Simulation summary

monoclinic WSnO5 (space group Cm); HLE17 (remark: doubtful); electron effective mass: 0.83 electron masses
tetragonal MgCaS2 (space group P4/mmm); HSE06; electron effective mass: 0.33 electron masses
monoclinic La4Se3SAt4 (space group Cm); HSE06+D3(BJ); electron effective mass: 1.07 electron masses
half-Heusler PdTiGe; v2-sregTM; electron effective mass: 1.10 electron masses
orthorhombic InScN2 (space group Pmn2_1); r2SCAN; electron effective mass: 0.35 electron masses
cubic Na3SeO4F (space group P-43m); WC; electron effective mass: 0.59 electron masses
trigonal HgPbS2 (space group P3m1); v2-sregTM; electron effective mass: 0.17 electron masses
Mg2Cd2HgTe5 (space group R3m); HSEsol+SOC; electron effective mass: 0.09 electron masses
monoclinic ScIn2AsS3 (space group Cm); SCAN+rVV10; electron effective mass: 0.20 electron masses
rhombohedral BeK2Rb2As2 (space group R-3m); PBEsol; electron effective mass: 0.26 electron masses
AgBaIrH6 (space group F-43m); TASK; electron effective mass: 0.74 electron masses
tetragonal Ag2ScLaF8 (space group I4/mmm); r2SCAN+D3(BJ)-ATM; electron effective mass: 0.61 electron masses
orthorhombic Zn2Cd3Se2S2Te (space group Imm2); optPBE-vdW; electron effective mass: 0.07 electron masses
rhombohedral Hg4MgS5 (space group R3m); r2SCAN (remark: doubtful: the gap is so narrow that the bands may be inverted); electron effective mass: 0.04 electron masses
cubic PbOsNbLi (space group F-43m); N12; electron effective mass: 0.44 electron masses
rhombohedral TiZnSc2O6 (space group R-3); r2SCAN (remark: doubtful); electron effective mass: 1.81 electron masses